First-principles data

With r2SCAN molecular dynamics, we obtain for the recoil ejection of Ga from the surface of amorphous InGaZnO₄ bearing OH, in a rearranged configuration (16.41 eV Ga recoil perpendicular to and away from the surface, site 1.74 Å below the outermost atom, 4 Ga–O surface bonds, cell area 1.16 nm², 0 K, one run) (remark: a learned potential made the glass) a kinetic energy of the Ga along the normal (at 8.04 fs) of 15.46 eV, a kinetic energy of the Ga along the normal (at 16.53 fs) of 13.26 eV, a kinetic energy of the Ga along the normal (at 24.02 fs) of 10.86 eV, a kinetic energy of the Ga along the normal (at 34.52 fs) of 8.30 eV, a kinetic energy of the Ga along the normal (at 45.02 fs) of 6.46 eV and a kinetic energy of the Ga along the normal (at 57.02 fs) of 5.61 eV.